Relaxed structures from a DFT study of interstitial Zn at the Sb core of the 30° Shockley partial in GaSb (F-43m)

They can include metastable forms and reference structures, such as a clean host or a free molecule. Learned potentials proposed many of the starting structures, and made any amorphous part.

The defect in the dipole's cell (Ga288Sb288Zn), relaxed in r2SCAN:
577
Lattice="23.1983 -21.2788 1.0439 21.9976 21.2788 -0.9209 0 0 17.3492" pbc="T T T"
Sb 13.523 10.186 -0.388
Ga 31.081 11.079 -0.315
Sb 18.606 6.636 -0.198
Sb 26.135 6.626 -0.166
Ga 21.118 7.511 -0.164
Ga 28.629 7.509 -0.224
Sb 21.09 10.167 -0.177
Sb 28.598 10.163 -0.229
Ga 23.597 11.046 -0.172
Ga 16.048 11.058 -0.249
Sb 16.073 13.721 -0.219
Ga 26.103 14.584 -0.169
Ga 18.672 3.981 -0.126
Ga 26.206 3.973 -0.108
Sb 23.599 13.704 -0.135
Ga 18.596 14.596 -0.144
Sb 26.13 17.242 -0.088
Sb 18.659 17.253 -0.056
Ga 23.834 0.434 0.05
Ga 21.181 18.151 -0.027
Ga 9.557 -0.452 0.138
Sb 13.906 -0.479 0.127
Ga 16.375 0.448 0.05
Ga 14.028 -3.131 0.292
Ga 29.067 -3.096 0.263
Sb 31.695 -7.504 0.433
Sb 34.228 -3.878 0.432
Ga 11.578 -6.715 0.482
Ga 34.212 -6.563 0.534
Sb 11.57 -4.073 0.478
Sb 9.076 -7.564 0.64
Ga 6.632 -3.164 0.786
Ga 36.774 -3.037 0.928
Sb 6.811 -0.48 0.98
Ga 4.308 0.491 0.985
Sb 44.585 -0.461 1.186
Ga 42.113 0.448 1.25
Sb 4.596 3.131 1.299
Sb 36.933 -0.391 1.406
Ga 7.144 4.011 1.384
Sb 7.187 6.667 1.49
Ga 37.318 4.055 1.621
Sb 37.357 6.693 1.656
Ga 9.727 7.502 1.691
Sb 12.356 3.06 1.845
Sb 34.833 3.221 1.823
Ga 32.364 7.568 1.795
Sb 32.343 10.209 1.823
Ga 12.261 11.1 1.753
Sb 14.814 6.64 1.866
Sb 29.89 6.637 1.934
Sb 17.315 10.178 1.934
Ga 14.87 3.98 1.953
Ga 29.95 3.981 2.002
Sb 22.376 6.624 2.014
Ga 17.334 7.519 1.957
Ga 24.878 7.502 2.004
Sb 24.844 10.156 1.993
Ga 27.343 11.034 1.951
Ga 19.832 11.055 1.989
Sb 19.846 13.714 2.027
Sb 27.33 13.684 1.988
Ga 22.357 14.599 2.045
Sb 32.52 -0.437 2.127
Sb 19.943 3.091 2.065
Sb 27.466 3.089 2.063
Ga 22.446 3.97 2.076
Sb 22.41 17.257 2.133
Ga 24.92 18.156 2.109
Sb 25.135 -0.454 2.208
Ga 20.082 0.441 2.226
Ga 27.626 0.435 2.165
Ga 22.769 -17.267 2.349
Sb 17.588 -0.447 2.261
Ga 12.736 0.462 2.305
Sb 20.265 -18.166 2.381
Sb 22.836 -14.611 2.43
Ga 25.346 -13.724 2.442
Ga 22.833 -6.641 2.438
Sb 22.773 -3.987 2.366
Ga 17.748 -3.098 2.385
Ga 25.275 -3.106 2.372
Ga 17.851 -13.707 2.492
Sb 17.856 -11.058 2.516
Sb 25.372 -11.067 2.473
Ga 20.354 -10.176 2.471
Ga 27.886 -10.186 2.522
Sb 20.332 -7.523 2.451
Sb 27.88 -7.527 2.493
Ga 15.311 -6.655 2.526
Sb 15.264 -4.001 2.469
Sb 30.354 -3.98 2.475
Ga 32.863 -3.054 2.527
Ga 12.843 -10.192 2.641
Ga 30.395 -6.64 2.574
Sb 10.336 -0.628 2.589
Sb 32.947 -11.096 2.687
Sb 12.819 -7.541 2.659
Sb 35.479 -7.499 2.739
Ga 10.325 -3.289 2.694
Ga 34.808 0.707 2.657
Ga 7.826 -6.729 2.841
Sb 7.831 -4.087 2.922
Ga 38.012 -6.652 2.982
Sb 38.065 -3.991 3.07
Ga 40.614 -3.128 3.166
Sb 3.114 -0.452 3.178
Ga 7.989 0.491 3.237
Ga 0.617 0.453 3.258
Sb 40.884 -0.473 3.4
Ga 38.418 0.392 3.504
Sb 8.406 3.109 3.576
Sb 38.541 3.083 3.73
Ga 36.11 7.571 3.836
Ga 10.993 3.886 3.944
Sb 10.993 6.578 3.901
Ga 33.628 4.173 3.982
Sb 33.592 6.78 3.976
Ga 13.516 7.502 4.008
Sb 13.519 10.181 3.952
Ga 31.097 11.046 4.023
Sb 18.603 6.631 4.142
Ga 28.637 7.514 4.11
Sb 28.6 10.165 4.109
Ga 16.042 11.062 4.09
Sb 16.062 13.728 4.122
Sb 16.158 3.09 4.163
Sb 31.212 3.092 4.154
Ga 18.671 3.976 4.215
Ga 26.207 3.968 4.227
Sb 26.143 6.623 4.169
Ga 21.114 7.509 4.175
Sb 21.089 10.165 4.159
Ga 23.595 11.046 4.166
Sb 23.601 13.704 4.203
Ga 18.587 14.598 4.199
Ga 26.103 14.588 4.175
Ga 31.279 0.41 4.306
Sb 23.716 3.086 4.253
Sb 26.142 17.248 4.257
Sb 18.642 17.257 4.295
Ga 21.163 18.155 4.316
Sb 28.811 -0.456 4.387
Sb 21.387 -0.45 4.383
Ga 16.332 0.446 4.433
Ga 23.875 0.435 4.365
Sb 24.007 -18.162 4.509
Ga 26.529 -17.266 4.526
Ga 21.509 -3.102 4.522
Ga 19.023 -17.273 4.569
Sb 19.086 -14.615 4.64
Sb 26.601 -14.607 4.612
Ga 21.586 -13.725 4.606
Sb 21.603 -11.068 4.635
Ga 24.109 -10.184 4.637
Sb 24.093 -7.529 4.615
Ga 26.602 -6.651 4.645
Ga 19.076 -6.642 4.618
Sb 19.018 -3.99 4.55
Sb 26.547 -3.996 4.564
Ga 14.017 -3.125 4.645
Ga 29.053 -3.101 4.606
Sb 13.84 -0.47 4.559
Ga 29.122 -13.718 4.69
Sb 29.158 -11.055 4.708
Ga 16.605 -10.18 4.693
Sb 16.582 -7.531 4.678
Sb 14.115 -11.071 4.777
Ga 31.685 -10.178 4.827
Sb 31.699 -7.501 4.769
Sb 34.245 -3.88 4.766
Ga 11.564 -6.684 4.857
Ga 34.219 -6.565 4.868
Sb 11.546 -4.026 4.901
Sb 9.081 -7.587 4.987
Ga 6.648 -3.153 5.135
Ga 36.814 -3.081 5.243
Ga 34.893 0.702 5.169
Sb 6.803 -0.486 5.361
Ga 4.34 0.466 5.38
Sb 44.534 -0.455 5.534
Ga 42.047 0.448 5.621
Sb 4.583 3.12 5.648
Sb 37.173 -0.462 5.686
Ga 7.123 4.007 5.735
Sb 7.184 6.664 5.826
Ga 37.344 4.061 5.91
Sb 37.366 6.697 5.978
Ga 9.723 7.504 6.031
Sb 34.875 3.199 6.071
Ga 12.257 11.101 6.092
Sb 12.321 3.022 6.197
Sb 14.8 6.617 6.207
Ga 32.357 7.57 6.182
Sb 32.345 10.204 6.187
Ga 14.85 3.95 6.295
Ga 29.941 3.982 6.301
Sb 22.381 6.625 6.349
Sb 29.883 6.636 6.274
Ga 17.322 7.505 6.294
Ga 24.882 7.502 6.337
Sb 17.309 10.167 6.268
Sb 24.844 10.154 6.329
Ga 19.827 11.044 6.325
Ga 27.342 11.029 6.29
Sb 27.327 13.679 6.33
Sb 32.745 -0.378 6.41
Sb 19.955 3.092 6.4
Sb 27.459 3.087 6.403
Ga 22.454 3.972 6.412
Sb 19.842 13.702 6.361
Ga 22.352 14.591 6.38
Ga 24.906 18.154 6.444
Ga 20.142 0.443 6.537
Ga 27.578 0.433 6.544
Sb 22.402 17.249 6.464
Sb 17.667 -0.457 6.562
Sb 25.102 -0.459 6.566
Sb 20.25 -18.165 6.723
Ga 22.759 -17.266 6.691
Sb 22.771 -3.99 6.704
Ga 17.767 -3.111 6.715
Ga 25.271 -3.109 6.71
Sb 22.83 -14.61 6.768
Ga 17.857 -13.706 6.821
Ga 25.342 -13.72 6.781
Sb 25.372 -11.061 6.81
Ga 20.356 -10.176 6.807
Sb 20.331 -7.525 6.789
Sb 27.888 -7.516 6.831
Ga 22.831 -6.643 6.776
Sb 15.288 -4.017 6.796
Sb 30.377 -3.957 6.807
Ga 32.891 -3.014 6.85
Ga 12.565 0.414 6.759
Sb 17.858 -11.058 6.851
Ga 27.888 -10.176 6.865
Ga 15.33 -6.67 6.856
Ga 30.408 -6.623 6.909
Sb 32.944 -11.096 7.025
Ga 12.858 -10.24 6.963
Sb 12.854 -7.605 6.963
Sb 35.472 -7.499 7.081
Ga 7.822 -6.734 7.177
Ga 10.305 -3.259 7.15
Ga 38.002 -6.649 7.332
Sb 7.819 -4.095 7.276
Sb 38.043 -3.985 7.436
Ga 40.585 -3.113 7.514
Sb 3.054 -0.454 7.506
Ga 0.592 0.46 7.579
Ga 7.934 0.484 7.571
Sb 10.288 -0.67 7.778
Sb 40.761 -0.449 7.779
Ga 38.275 0.487 7.933
Sb 8.389 3.097 7.915
Sb 38.508 3.146 8.081
Sb 10.986 6.582 8.24
Ga 36.117 7.545 8.174
Ga 10.979 3.895 8.283
Ga 33.642 4.004 8.295
Sb 33.629 6.659 8.303
Ga 13.511 7.501 8.345
Sb 13.517 10.179 8.287
Sb 28.596 10.152 8.447
Ga 16.043 11.052 8.426
Ga 31.08 11.059 8.362
Sb 16.176 3.086 8.495
Sb 31.176 3.118 8.481
Ga 18.679 3.983 8.547
Sb 18.609 6.636 8.476
Sb 26.134 6.622 8.508
Ga 21.119 7.511 8.511
Ga 28.629 7.501 8.451
Sb 21.088 10.166 8.497
Ga 23.595 11.045 8.503
Sb 16.067 13.716 8.454
Sb 23.593 13.701 8.541
Ga 18.588 14.593 8.529
Ga 26.093 14.586 8.511
Ga 31.403 0.475 8.553
Sb 23.716 3.084 8.593
Ga 26.207 3.971 8.566
Sb 26.118 17.242 8.593
Sb 18.646 17.25 8.617
Ga 21.163 18.151 8.647
Sb 21.37 -0.453 8.735
Sb 28.911 -0.448 8.687
Ga 16.465 0.448 8.724
Ga 23.851 0.432 8.719
Sb 24.002 -18.159 8.846
Sb 14.021 -0.489 8.811
Ga 19.017 -17.266 8.913
Ga 26.522 -17.257 8.865
Sb 26.597 -14.602 8.95
Ga 21.581 -13.722 8.945
Sb 19.02 -3.996 8.891
Sb 26.555 -3.985 8.9
Ga 21.51 -3.105 8.861
Ga 29.066 -3.097 8.937
Sb 19.079 -14.609 8.981
Ga 29.123 -13.728 9.033
Sb 21.603 -11.065 8.974
Sb 29.157 -11.062 9.048
Ga 16.602 -10.194 9.032
Ga 24.11 -10.18 8.975
Sb 16.582 -7.543 9.019
Sb 24.097 -7.524 8.952
Ga 19.074 -6.649 8.959
Ga 26.607 -6.642 8.982
Ga 14.043 -3.152 8.971
Sb 14.111 -11.092 9.121
Sb 31.693 -7.501 9.109
Sb 34.228 -3.876 9.107
Ga 31.682 -10.179 9.166
Ga 11.614 -6.834 9.168
Ga 34.211 -6.561 9.209
Sb 11.632 -4.22 9.183
Sb 9.083 -7.589 9.319
Ga 6.607 -3.133 9.461
Ga 36.774 -3.035 9.602
Sb 6.638 -0.458 9.652
Ga 4.201 0.483 9.724
Sb 44.541 -0.459 9.85
Ga 42.081 0.451 9.916
Sb 4.564 3.122 9.989
Sb 36.939 -0.389 10.079
Ga 7.125 3.981 10.086
Sb 7.181 6.646 10.17
Ga 37.318 4.055 10.298
Sb 37.357 6.693 10.336
Ga 9.718 7.499 10.373
Ga 12.257 11.098 10.428
Sb 12.366 3.042 10.508
Sb 34.833 3.219 10.499
Sb 14.815 6.634 10.538
Ga 32.363 7.558 10.471
Sb 32.347 10.195 10.5
Ga 14.874 3.974 10.623
Sb 29.889 6.631 10.61
Ga 17.333 7.517 10.63
Sb 17.312 10.175 10.608
Ga 27.344 11.034 10.623
Sb 10.364 -0.683 10.731
Sb 19.953 3.092 10.737
Sb 27.465 3.086 10.739
Ga 22.452 3.973 10.749
Ga 29.95 3.976 10.678
Sb 22.38 6.626 10.687
Ga 24.881 7.504 10.678
Sb 24.846 10.157 10.667
Ga 19.828 11.051 10.663
Sb 19.836 13.709 10.701
Sb 27.335 13.685 10.658
Ga 22.345 14.592 10.719
Sb 32.521 -0.436 10.804
Ga 27.625 0.433 10.843
Sb 22.388 17.248 10.806
Ga 24.889 18.151 10.78
Sb 17.662 -0.456 10.924
Sb 25.134 -0.454 10.888
Ga 12.745 0.433 10.925
Ga 20.134 0.444 10.897
Ga 22.757 -17.261 11.027
Sb 22.774 -3.987 11.043
Ga 25.276 -3.106 11.048
Sb 20.254 -18.164 11.057
Sb 22.829 -14.606 11.105
Ga 25.339 -13.72 11.12
Sb 25.368 -11.063 11.149
Ga 20.354 -10.177 11.147
Sb 20.333 -7.524 11.13
Ga 22.833 -6.641 11.114
Sb 15.296 -4.021 11.136
Ga 17.772 -3.109 11.056
Ga 17.851 -13.709 11.168
Sb 17.856 -11.06 11.194
Ga 27.883 -10.183 11.202
Sb 27.877 -7.525 11.17
Ga 15.331 -6.674 11.196
Sb 30.353 -3.979 11.151
Ga 32.863 -3.053 11.203
Ga 12.863 -10.255 11.318
Sb 12.863 -7.623 11.331
Ga 30.393 -6.638 11.251
Ga 10.348 -3.282 11.297
Ga 34.812 0.706 11.333
Sb 32.942 -11.099 11.363
Sb 35.476 -7.501 11.414
Ga 7.83 -6.717 11.504
Sb 7.845 -4.076 11.571
Ga 38.009 -6.654 11.657
Sb 38.062 -3.992 11.745
Ga 8.081 0.429 11.726
Ga 40.609 -3.127 11.843
Sb 2.972 -0.458 11.856
Ga 0.518 0.463 11.941
Sb 40.881 -0.473 12.081
Ga 38.417 0.392 12.185
Sb 8.44 3.049 12.236
Sb 38.538 3.083 12.41
Ga 36.113 7.565 12.525
Ga 11.01 3.878 12.607
Sb 10.999 6.57 12.571
Sb 13.519 10.181 12.624
Ga 33.628 4.172 12.66
Sb 33.593 6.779 12.654
Ga 13.518 7.502 12.679
Ga 31.095 11.049 12.693
Sb 16.169 3.092 12.832
Sb 31.211 3.092 12.831
Sb 18.607 6.634 12.814
Sb 26.143 6.623 12.844
Ga 21.117 7.51 12.848
Ga 28.637 7.513 12.784
Sb 21.089 10.165 12.833
Sb 28.6 10.163 12.781
Ga 23.595 11.045 12.839
Ga 16.042 11.062 12.765
Sb 16.06 13.728 12.797
Ga 26.099 14.585 12.84
Sb 23.715 3.087 12.93
Ga 18.676 3.98 12.885
Ga 26.206 3.968 12.903
Sb 23.598 13.701 12.874
Ga 18.585 14.597 12.875
Sb 26.136 17.24 12.913
Ga 23.877 0.436 13.049
Ga 31.279 0.41 12.984
Sb 18.638 17.255 12.971
Ga 21.157 18.153 12.993
Sb 13.918 -0.474 13.14
Sb 28.809 -0.455 13.065
Sb 21.389 -0.449 13.075
Ga 16.384 0.448 13.056
Sb 23.991 -18.158 13.186
Ga 19.019 -17.271 13.247
Ga 26.518 -17.258 13.208
Sb 19.022 -3.99 13.234
Sb 26.545 -3.994 13.242
Ga 21.512 -3.101 13.201
Sb 19.083 -14.614 13.32
Sb 26.593 -14.602 13.29
Ga 21.583 -13.723 13.285
Sb 21.6 -11.066 13.314
Ga 24.106 -10.182 13.314
Sb 24.091 -7.527 13.293
Ga 19.078 -6.642 13.299
Ga 26.6 -6.648 13.323
Ga 14.034 -3.13 13.291
Ga 29.052 -3.1 13.283
Ga 29.12 -13.728 13.369
Sb 29.157 -11.062 13.383
Ga 16.607 -10.181 13.374
Sb 16.585 -7.533 13.363
Sb 31.698 -7.503 13.444
Sb 34.245 -3.88 13.441
Sb 14.119 -11.08 13.476
Ga 31.683 -10.18 13.503
Ga 11.584 -6.735 13.484
Ga 34.219 -6.566 13.543
Sb 11.581 -4.093 13.477
Sb 9.083 -7.584 13.649
Ga 6.634 -3.149 13.769
Ga 34.897 0.701 13.847
Ga 36.814 -3.081 13.92
Sb 6.75 -0.486 13.864
Ga 4.301 0.459 13.965
Sb 44.51 -0.458 14.237
Ga 42.031 0.447 14.315
Sb 4.593 3.105 14.309
Sb 37.177 -0.464 14.368
Ga 7.155 3.964 14.405
Sb 7.193 6.637 14.491
Ga 37.344 4.06 14.593
Sb 34.875 3.198 14.749
Sb 37.366 6.697 14.667
Ga 9.727 7.495 14.701
Ga 12.258 11.099 14.765
Sb 12.356 3.028 14.853
Sb 14.812 6.631 14.876
Sb 29.884 6.64 14.949
Ga 32.357 7.577 14.857
Sb 17.314 10.174 14.942
Sb 32.343 10.214 14.861
Sb 10.228 -0.635 14.974
Ga 14.862 3.969 14.962
Ga 29.941 3.985 14.977
Sb 22.38 6.626 15.024
Ga 17.331 7.515 14.966
Ga 24.882 7.504 15.011
Sb 24.846 10.157 15.003
Ga 19.831 11.049 14.999
Ga 27.345 11.035 14.961
Sb 19.847 13.706 15.035
Sb 27.334 13.687 14.994
Sb 32.747 -0.379 15.085
Sb 19.95 3.094 15.076
Sb 27.459 3.089 15.079
Ga 22.451 3.972 15.088
Ga 22.358 14.594 15.053
Sb 22.412 17.251 15.136
Ga 24.92 18.15 15.107
Sb 17.631 -0.448 15.246
Ga 20.115 0.444 15.222
Ga 27.576 0.435 15.223
Sb 25.099 -0.457 15.25
Ga 12.641 0.401 15.293
Sb 20.246 -18.166 15.401
Ga 22.754 -17.265 15.369
Sb 22.828 -14.609 15.446
Sb 22.768 -3.988 15.386
Ga 17.758 -3.101 15.391
Ga 25.269 -3.107 15.389
Ga 17.856 -13.704 15.502
Ga 25.339 -13.717 15.459
Sb 17.857 -11.055 15.534
Sb 25.371 -11.06 15.486
Ga 20.354 -10.174 15.488
Ga 27.888 -10.177 15.538
Sb 20.329 -7.522 15.472
Sb 27.889 -7.516 15.505
Ga 15.32 -6.658 15.531
Ga 22.829 -6.641 15.455
Sb 15.276 -4.004 15.467
Sb 30.377 -3.958 15.482
Ga 32.891 -3.014 15.525
Ga 12.851 -10.212 15.65
Ga 30.408 -6.623 15.583
Sb 32.946 -11.102 15.697
Sb 12.836 -7.569 15.65
Ga 10.322 -3.219 15.662
Sb 35.473 -7.5 15.755
Ga 7.827 -6.712 15.838
Sb 7.831 -4.068 15.911
Ga 38.003 -6.649 16.008
Zn 7.802 0.614 15.97
Sb 38.044 -3.986 16.113
Ga 40.587 -3.115 16.193
Sb 3.1 -0.457 16.152
Ga 0.627 0.455 16.258
Sb 40.762 -0.452 16.474
Ga 38.277 0.484 16.618
Sb 8.435 3.087 16.606
Sb 38.511 3.142 16.759
Ga 11.004 3.9 16.938
Sb 11.003 6.585 16.91
Ga 36.111 7.563 16.856
Ga 33.642 4.009 16.97
Sb 33.627 6.666 16.978
Ga 13.521 7.51 17.016
Ga 31.405 0.477 17.227
Sb 16.164 3.093 17.169
Sb 31.177 3.12 17.156
Sb 23.712 3.086 17.269
Sb 21.346 -0.45 17.42
Sb 28.913 -0.447 17.361
Sb 24.013 -18.161 17.515
Ga 26.535 -17.264 17.522
Ga 21.498 -3.101 17.54
Ga 19.018 -17.267 17.591
Sb 26.604 -14.607 17.62
Ga 21.582 -13.723 17.623
Sb 24.099 -7.524 17.628
Ga 19.064 -6.641 17.637
Sb 19.004 -3.986 17.571
Sb 26.556 -3.986 17.575
Sb 19.081 -14.61 17.658
Ga 29.13 -13.733 17.692
Sb 21.605 -11.066 17.65
Sb 29.16 -11.066 17.715
Ga 16.596 -10.182 17.71
Ga 24.111 -10.18 17.651
Sb 16.568 -7.529 17.7
Ga 26.609 -6.642 17.656
Sb 14.1 -11.067 17.808
Ga 31.685 -10.182 17.837
